When trigonal HgZnSe2 (mercury zinc selenide) (P3m1) (-1.6% isotropic strain within the (10-10) plane) is calculated with TPSS, the cell volume per atom is 26.3 Å^3/atom.
When hexagonal TaSTe (P-6m2) is calculated with PBE+D3(BJ), the cell volume per atom is 21.5 Å^3/atom.
We ran DFT (LDA) on orthorhombic SnAsGe2 (Pmm2) (pressurized to 4 GPa) and found that its cell volume per atom is 19.4 Å^3/atom.
We ran SevenNet-0 (machine-learned potential) on tetragonal FeSrNO2 (P4/mmm) (-2% isotropic strain within the (001) plane) and found that its cell volume per atom is 11.5 Å^3/atom.